Calculated properties

With r2SCAN+U+rVV10, we obtain for SnVO2 (space group No. 2) a crystal density of 5.43 g/cm3, an E_compound − E_competing phases of 67 meV/atom and a total density of states (TDOS) at EF of 0.04 per eV per atom.
Calculations on Ni2Al2O5 (space group No. 2) with r2SCAN+U yield a crystal density of 4.92 g/cm3 and an E_compound − E_competing phases of 27 meV/atom.
With r2SCAN+U, we obtain for SrLa3Ni2O8 (space group No. 38) a crystal density of 6.73 g/cm3 and an E_compound − E_competing phases of -12 meV/atom.
With r2SCAN, we obtain for Zr4Mo3Tc5 (space group P-6m2) a crystal density of 9.04 g/cm3, a cohesive energy of 6.17 eV/atom and a total density of states (TDOS) at EF of 1.138 per eV per atom.
With r2SCAN, we obtain for Cu2V6O15 (space group No. 2) a crystal density of 4.21 g/cm3, an E_compound − E_competing phases of -6 meV/atom, a cohesive energy of 5.70 eV/atom and a total density of states (TDOS) at EF of 0.16 per eV per atom.
Calculations on FeCo2 (space group Immm) with revTPSS yield a crystal density of 8.95 g/cm3 and a total density of states (TDOS) at EF of 0.83 per eV per atom.
Calculations on Ni2GeTe5 (space group No. 160) with r2SCAN+rVV10 yield a crystal density of 7.20 g/cm3, an E_compound − E_competing phases of 22 meV/atom, a cohesive energy of 3.48 eV/atom and a total density of states (TDOS) at EF of 0.44 per eV per atom.
With r2SCAN, we obtain for Fe4CoBe2Si (space group No. 140) a crystal density of 6.52 g/cm3, an E_compound − E_competing phases of 93 meV/atom, a cohesive energy of 4.62 eV/atom and a total density of states (TDOS) at EF of 0.55 per eV per atom.
Calculations on BaCuRuO5 (space group No. 131) with r2SCAN yield a crystal density of 5.26 g/cm3, an E_compound − E_competing phases of 92 meV/atom and a cohesive energy of 4.78 eV/atom.
With r2SCAN, we obtain for Cu6Sn (space group No. 148) a crystal density of 9.19 g/cm3, an E_compound − E_competing phases of 40 meV/atom, a cohesive energy of 3.76 eV/atom and a total density of states (TDOS) at EF of 0.23 per eV per atom.
With r2SCAN, we obtain for LaBiO2 (space group No. 66) a crystal density of 7.39 g/cm3, an E_compound − E_competing phases of 60 meV/atom, a cohesive energy of 5.51 eV/atom and a total density of states (TDOS) at EF of 0.13 per eV per atom.
Calculations on In20As11N9 (space group No. 4) (no spin) with r2SCAN+rVV10 yield a crystal density of 6.13 g/cm3, a cohesive energy of 3.45 eV/atom and a total density of states (TDOS) at EF of 0.005 per eV per atom.